{"compound": "WHfMoO6", "space_group": "P312", "method": "rMS-RPBEl", "DOS within ~0.2 eV of EF [states/eV per atom]": 0.404, "spin polarization P close to the Fermi level [%]": -99.42, "largest local spin magnetic moment μ_spin [μ_B]": 1.889}
{"compound": "InMg4Pd", "space_group": "I422", "method": "revTPSS", "remark": "doubtful: it includes the strain energy of another functional's geometry", "formation energy from the elements [eV per atom]": -0.3}
{"compound": "Br4Cs2Fr3H", "space_group": "C2/m", "method": "r2SCAN meta-GGA", "theoretical density [g/cm3]": 4.341, "mean NN distance [Å]": 3.504, "a-axis length [Å]": 16.18, "length of lattice vector b [Å]": 7.305, "unit-cell edge length c [Å]": 11.45, "conventional unit cell angle β [°]": 134.8}
{"compound": "As2Hg", "space_group": "P-3m1", "method": "DFT-LDA", "modulus of rigidity (Hill average) [GPa]": 19.66, "aggregate Young's modulus Y (VRH) [GPa]": 52.25, "elastic stiffness constant C11 [GPa]": 102.8, "elastic stiffness constant C12 [GPa]": 27.42, "elastic stiffness constant C13 [GPa]": 39.79, "elastic stiffness constant C33 [GPa]": 54.35}
{"compound": "GaTi5", "space_group": "Cmmm", "system": "+3% uniaxial strain along [001]", "method": "SevenNet-0 (machine-learned potential)", "remark": "doubtful: it relaxed to a cell whose proportions differ from the given one's by over 8%", "E_strain [meV per atom]": 1.242, "uniaxial normal stress (compression negative) [GPa]": 0.783}
{"compound": "AuCuZr", "space_group": "P-6m2", "method": "r2SCAN meta-GGA", "volume [Å3/atom]": 17}
{"compound": "CdS", "space_group": "P4_2/mnm", "method": "GW (G0W0@HSE06)", "calculated band gap Eg [eV]": 2.6, "experiment": "CdS (wurtzite, P63mc): band gap 2.53 eV (300 K)"}
{"compound": "AlBiS3", "space_group": "P2_1/m", "method": "PET-OMAD-S (machine-learned potential)", "bulk elastic modulus [GPa]": 39}
{"compound": "MoNbS3Se", "space_group": "P3m1", "method": "HSEsol", "DOS within ~0.2 eV of EF [states/eV per atom]": 0.379}
{"compound": "BiNb4Rh4Sb3", "space_group": "P-43m", "method": "PET-OMat-S (machine-learned potential)", "bulk elastic modulus [GPa]": 134}
{"compound": "ordered AuBr1.5Cl0.5", "space_group": "Pm", "method": "r2SCAN+rVV10", "volume [Å3/atom]": 28}
{"compound": "IrPtW2", "space_group": "I4/mmm", "method": "r2SCAN meta-GGA", "bulk resistivity at room temperature [μΩ·cm]": 16}